{"compound": "rhombohedral Co3RuSi8", "space_group": "R-3m, #166", "method": "DFT (PBE)", "density of electronic states g(E) within roughly 0.4 eV on either side of the Fermi level [states/eV per atom]": 0.365}
{"compound": "In6Se7", "space_group": "P21/m", "method": "PET-OMAD-S (machine-learned potential)", "minimum optical phonon frequency ω_min at the Γ point (imaginary modes negative) [cm^-1]": 20.63}
{"compound": "rhombohedral InSc2YN4", "space_group": "R-3m, #166", "method": "PET-MAD-S 1.6+D3(BJ) (machine-learned potential)", "compression modulus [GPa]": 183}
{"compound": "tetragonal GaCuCaP2", "space_group": "I-4m2, #119", "method": "WC", "atomic volume [A^3/atom]": 17.8}
{"compound": "monoclinic NiPtHf2Si2", "space_group": "P2_1/m, #11", "method": "DFT (PBEsol)", "ΔE_f [eV/atom]": -1.07}
{"compound": "monoclinic Cd2Zn3MgO6", "space_group": "Cm, #8", "system": "+2% isotropic strain within the (100) plane", "method": "PW91", "harmonic mean of the directional hole effective masses [m0]": 0.417, "strain energy [meV per atom]": 4.211, "average in-plane normal stress (+ tensile, − compressive) [GPa]": 2.606}
{"compound": "orthorhombic ordered Sn0.5Ge0.25Si0.25O2", "space_group": "Cmmm, #65", "system": "+4.5% isotropic strain within the (001) plane", "method": "DFT (PBE)", "a [Å]": 6.715, "length of lattice vector b [Å]": 6.863, "c [Å]": 5.919, "density ρ [g/cm^3]": 5.675, "mean nearest-neighbour distance [Å]": 1.921, "minimum first-shell coordination distance d_min of Sn [Å]": 2.041}
{"compound": "Zn3HgTe4", "space_group": "P-43m", "system": "P-43m order", "method": "HSE06@PBE", "theoretical energy band gap [eV]": 1.57}
{"compound": "HfSSe", "space_group": "P2/m", "system": "+3% biaxial strain in the (100) plane, other dimensions held", "method": "PBE+D3(BJ)", "mean nearest-neighbour distance [Å]": 2.604, "minimum first-shell coordination distance d_min of Se [Å]": 2.684, "maximum first-shell Se–neighbour separation r_max [Å]": 2.687}
{"compound": "monoclinic CdPb5S4Se2", "space_group": "C2/m, #12", "method": "PW91", "remark": "doubtful: it includes the strain energy of another functional's geometry", "ΔE_f [eV/atom]": -0.54}
{"compound": "monoclinic ZnNi2PdSb4", "space_group": "P2/m, #10", "system": "+1.5% isotropic strain within the (100) plane", "method": "DFT (PBE)", "maximum first-shell Zn–neighbour separation r_max [Å]": 2.905, "lattice strain Δd/d_0 of the (100) planes [%]": -1.163}
{"compound": "HgSn2ZnO4", "space_group": "P4/nmm", "method": "PBE+D3(BJ)", "theoretical energy band gap [eV]": 0.00}
{"compound": "tetragonal ordered In0.625Sc0.375N", "space_group": "P-4, #81", "method": "SevenNet-l3i5 (machine-learned potential)", "minimum optical phonon frequency ω_min at the Γ point (imaginary modes negative) [cm^-1]": 88.78}
{"compound": "rhombohedral Al3Sc4N7", "space_group": "R3m, #160", "method": "SCAN", "remark": "doubtful: it includes the strain energy of another functional's geometry", "ΔE_f [eV/atom]": -1.84}
{"compound": "orthorhombic ordered PdGe0.5Si0.5", "space_group": "Pmc2_1, #26", "system": "+1% axial strain in the [001] direction", "method": "DFT (PBEsol)", "a [Å]": 3.489, "length of lattice vector b [Å]": 6.152, "c [Å]": 5.676, "density ρ [g/cm^3]": 8.548, "mean nearest-neighbour distance [Å]": 2.458, "minimum first-shell coordination distance d_min of Pd [Å]": 2.425}
{"compound": "GeSb2Se4", "system": "sheet, +2% uniaxial strain in its plane, at right angles to a shortest lattice vector", "method": "RPBE", "remark": "doubtful: so small a gap may close between the k-points", "theoretical energy band gap [eV]": 0.02}
{"compound": "FeNiP", "space_group": "Pm", "system": "+2% biaxial strain in the (010) plane", "method": "DFT (PBE)", "theoretical energy band gap [eV]": 0.00}
{"compound": "hexagonal ReMoS4", "space_group": "P-6m2, #187", "method": "PET-OMAD-S (machine-learned potential)", "remark": "doubtful: it includes the strain energy of another functional's geometry", "ΔE_f [eV/atom]": -0.67}
{"compound": "PbSnO3", "space_group": "Pm-3m", "system": "at 20 GPa", "method": "DFT (PBE)", "compression modulus [GPa]": 236}
{"compound": "trigonal LiAgClBr", "space_group": "P3m1, #156", "method": "PET-OMat-S (machine-learned potential)", "minimum optical phonon frequency ω_min at the Γ point (imaginary modes negative) [cm^-1]": 32.36}
{"compound": "orthorhombic Ta3CN2", "space_group": "Imm2, #44", "system": "Imm2 ordering, 33% unlike pairs", "method": "DFT (PBEsol)", "density of electronic states g(E) within roughly 0.4 eV on either side of the Fermi level [states/eV per atom]": 0.401, "energy relative to the Imm2 ordering with 50% unlike pairs [meV per atom]": 0.992}
{"compound": "hexagonal Cd2Th", "space_group": "P6/mmm, #191", "method": "r2SCAN meta-GGA", "ΔE_f [eV/atom]": -0.21}
{"compound": "tsumoite (BiTe)", "system": "-1.5% biaxial strain in (0001), no Poisson relaxation", "method": "GFN1-xTB (tight binding)", "strain energy [meV per atom]": 6.834, "average in-plane normal stress (+ tensile, − compressive) [GPa]": -2.432}
{"compound": "trigonal Sc2Ge2Se2S3", "space_group": "P3m1, #156", "system": "+1% biaxial strain in (0001), no Poisson relaxation", "method": "r2SCAN+rVV10", "strain energy [meV per atom]": 1.926, "average in-plane normal stress (+ tensile, − compressive) [GPa]": 1.390}
{"compound": "tetragonal Ti2LaKO6", "space_group": "I-42m, #121", "system": "-1% axial strain in the [001] direction", "method": "PET-OMat-S (machine-learned potential)", "atomic volume [A^3/atom]": 12.1}
{"compound": "orthorhombic Mn3Zr2Ge", "space_group": "Ama2, #40", "method": "DFT (PBE)", "ΔE_f [eV/atom]": -0.36}
{"compound": "rhombohedral BaTiO3", "space_group": "R3m", "system": "-2.4% biaxial strain in the (0001) plane", "method": "PET-OMat-S+D3(BJ) (machine-learned potential)", "strain energy [meV per atom]": 15.56, "average in-plane normal stress (+ tensile, − compressive) [GPa]": -8.375}
{"compound": "tetragonal Zn3BN3", "space_group": "P4/mmm, #123", "method": "r2SCAN meta-GGA", "remark": "doubtful: it includes the strain energy of another functional's geometry", "ΔE_f [eV/atom]": -0.12}
{"compound": "tetragonal ZrS2", "space_group": "P4_2/nmc, #137", "method": "DFT (PBEsol)", "atomic volume [A^3/atom]": 20.0}
{"compound": "TiCrAlC", "space_group": "P-3m1", "system": "-1% biaxial strain in the (0001) plane", "method": "WC", "density of electronic states g(E) within roughly 0.2 eV on either side of the Fermi level [states/eV per atom]": 0.482, "strain energy [meV per atom]": 2.620, "average in-plane normal stress (+ tensile, − compressive) [GPa]": -3.463}
{"compound": "Mo2SSe3", "system": "sheet", "method": "optB86b-vdW", "remark": "doubtful", "ionization potential [eV]": 5.83}
{"compound": "face-centered cubic Pt", "method": "revPBE", "density of electronic states g(E) within roughly 0.2 eV on either side of the Fermi level [states/eV per atom]": 1.847, "average electron speed at the Fermi level [10⁵ m/s]": 4.201}